First-principles data

We ran DFT-r2SCAN on lanthanum-site lutetium (next to 3 As, 2 Bi and 1 Te) in La6BiAs3Te2 [P-1, No. 2] (1/18 substitution) and found that its density of states within about 0.4 eV of the Fermi energy is 0.374 states/eV per atom.
We ran DFT-HSE06 on a neutral In vacancy (site 1 of 7) in In7P6As [P1] (28-atom cell) (remark: doubtful) and found that its cell spin magnetic moment is 0.000 Bohr magnetons and its maximum atom-resolved spin moment is 0.000 Bohr magnetons.
When the (111) Co6BSn2 surface [Fm-3m, No. 225] (12.9 Å thick film) is calculated with DFT-r2SCAN, the average nearest-neighbour interatomic distance is 2.111 Å, the slab thickness between the outermost nuclei is 11.74 Å and the minimum nearest-neighbour distance is 1.939 Å.
We ran DFT-PBEsol on a (010) film of Mn3Fe2Co (about 8 Å thick (on the ordered crystal's own axes), with Ni for the outermost Mn) (remark: doubtful: the cells may be in different spin or electronic states, so their differences needn't come from the stated change) and found that its degree of spin polarisation around EF is -16.88 % and its maximum atom-resolved spin moment is 2.964 Bohr magnetons.
When the (11-20) VNiGa surface [P63/mmc, No. 194] (4.1 Å thick film) is calculated with DFT-PBEsol, the surface energy is 1.86 J/m^2.
When a neutral Co interstitial in CoAl2 [P4/mmm] (24-atom cell) is calculated with BEEF-vdW, the density of states within about 0.4 eV of the Fermi energy is 0.464 states/eV per atom.
We ran DFT-r2SCAN on indium-site gallium (site 1 of 5) in In5AlP2As4 [P1, No. 1] (1/15 substitution) and found that its a is 4.199 Å, its unit-cell edge length b is 8.399 Å, its unit cell dimension c is 9.395 Å, its average bond length at the dopant site (4 nearest neighbors) is 2.448 Å and its relative variation of the volume per atom is -1.259 %.
When the neutral nitrogen vacancy in Ac2NOCl [P3m1, No. 156] (30-atom supercell, referenced to the pure elements) is calculated with DFT-HSE06 (remark: doubtful: it includes the strain energy of another functional's geometry), the formation energy E_f is 3.57 eV.